Crystal, Case, Functional, Remark, Result
hydroxyl-covered monoclinic HfO2(-111) with OH densities of 2.3 nm⁻² (terminal) and 2.3 nm⁻² (bridging), "F atom (bonded to C, and to Hf of the surface) of intact adsorbed CF4, surface coverage 0.76 nm⁻²", r²SCAN+rVV10, -, d_F-C 1.35 angstrom; F–Hf bond length to the surface 2.60 angstrom; height relative to the topmost heavy atom of the surface before adsorption 0.7 angstrom
Mo(110) slab with a p(2×1) array of O adatoms in threefold-coordinated hollows (½ monolayer), "F atom (bonded to C; one of 6 alike) of intact adsorbed hexafluoroacetylacetone (enol), surface coverage 0.89 nm⁻²", r²SCAN+rVV10, "at best metastable, as a reacted form is lower", d_F-C 1.35 angstrom; height relative to the topmost heavy atom of the surface before adsorption 1.9 angstrom